DFT results

Crystal	Case	Functional	Remark	Desorption energy of the gaseous product [eV]
(0001) face of alpha-quartz SiO2 bearing 9.7 geminal silanols per square nanometer	etch step (*O)SiF3 + MeOH(g) → *OH + SiF3(OCH3)(g) (MeOH breaking the last Si-O back bond; once the site has reacted with 1 HF), 1.44 nm² surface cell	HSE06-D3(BJ)//r2SCAN+rVV10	not checked against measurements; a better way to the gas may need less	0.32